crystal  symmetry  method  result  experiment
MgTe  R$\bar{3}$m, No. 166  r²SCAN+rVV10  density 4.85 g cm⁻³; cohesion energy 3.16 eV/atom  MgTe (phase not stated): cohesive energy = 571 kJ/mol, or 2.96 eV per atom (heats of formation); MgTe (wurtzite, P63mc): density = 3.86 g/cm³ (calculated (X-ray) density)
TiCu$_{2}$H$_{3}$  P4/nmm, No. 129  r²SCAN  density 6.15 g cm⁻³; decomposition energy (negative if stable) 90 meV per atom; cohesion energy 3.43 eV/atom; Fermi-level density of states 0.17 per eV per atom  -
Li6MoNiAs4  I222  r²SCAN+rVV10  density 4.05 g cm⁻³; cohesion energy 3.35 eV/atom  -
K2NiZn6  P321  r²SCAN  density 3.76 g cm⁻³; cohesion energy 1.76 eV/atom; Fermi-level density of states 0.408 per eV per atom  -